Computed values

Crystal	System	Method	Remark	Result
the gas-phase reaction Al(C2H5)F2 → AlHF2 + C2H4	-	r²SCAN-D4//PBE0-D3(BJ)	the same calculation in ωB97M-V missed its lab check	ΔH_298K of reaction 133.7 kJ/mol
gas-phase reaction Ta(OMe)5 + HF → TaF(OMe)4 + MeOH	-	PBE0-D3(BJ)	not checked against measurements	ΔH_298K for the reaction -43.3 kJ/mol; reaction entropy at a temperature of 298 K and a pressure of 1 bar 24 J/(mol K)
gas-phase reaction MeCpH → cyclo[C(CH2)CH2CHCHCH] + H	MeCpH: 1-methylcyclopentadiene	CCSD(T)//PBE0-D3(BJ)	not checked against measurements	ΔH_298K of reaction 343.8 kJ/mol
homogeneous gas-phase conversion of HfCl4 to Hf(N(CH3)2)Cl3 by ligand exchange with Al(N(CH3)2)3 releasing Al(N(CH3)2)2Cl	-	r²SCAN-D4//ωB97X-D3(BJ)	not checked against measurements	298 K reaction enthalpy -18.4 kJ/mol
gas-phase reaction cyclo[C(CH3)CH2CH2CH2CH2CH] → cyclo[C(CH3)CHCH2CH2CHCH] + H2	-	RPBE//PBE0-D3(BJ)	not checked against measurements	ΔH_298K of reaction 91.5 kJ/mol
gas-phase reaction MoCpEt(CO)3 + NH3 → MoCp(NH2)(CO)3 + C2H6	-	ωB97M-V//PBE0-D3(BJ)	not checked against measurements	ΔH_298K for the reaction -3.6 kJ/mol; reaction free energy at 298 K and 1 bar -6 kJ/mol; reaction free energy at 500 K and 1 bar -8 kJ/mol; reaction free energy at 700 K and 1 bar -11 kJ/mol
gas-phase reaction PH2(OEt) → PH + EtOH	-	PBE0-D3(BJ)	not checked against measurements	ΔH_298K for the reaction 215.6 kJ/mol; reaction entropy at a temperature of 298 K and a pressure of 1 bar 154 J/(mol K)
gas-phase reaction Ru(C6H6)(chd) + Si(O)(OSiH3)3 → Ru(cyclo[CH2CHCHCHCHCH])(C6H6) + Si(OH)(OSiH3)3	second reactant: a molecular model of a non-bridging oxygen, which is an Si-O radical; surface modeled: silica; chd: 1,3-cyclohexadiene	PW6B95-D3(BJ)//ωB97X-D3(BJ)	not checked against measurements	298 K reaction enthalpy -153.7 kJ/mol
the gas-phase reaction SiH2(NMe2)2 → SiH(NMe2) + HNMe2	-	PBE0-D3(BJ)	not checked against measurements	ΔH_298K for the reaction 211.9 kJ/mol; reaction entropy at a temperature of 298 K and a pressure of 1 bar 166 J/(mol K)
gas-phase conversion of SiCl(CH3)3 to CH3SiCl(CH3)SiH3 via silylation by SiH4 with release of CH4	-	PW6B95-D3(BJ)//ωB97X-D3(BJ)	not checked against measurements	298 K reaction enthalpy 6.0 kJ/mol
gas-phase reaction TiI4 + SiH4 → TiHI3 + SiH3I	-	CCSD(T)//PBE0-D3(BJ)	not checked against measurements	ΔH_298K for the reaction 107.2 kJ/mol
gas-phase reaction SiClI3 → SiClI + I2	-	r²SCAN+rVV10//PBE0-D3(BJ)	not checked against measurements	ΔH_298K of reaction 291.9 kJ/mol